First-principles data

We ran r²SCAN+rVV10 on Ga2Al2BiSb3 (C2, monoclinic) (remark: doubtful) and found that its mean electron effective mass is 0.13 electron masses.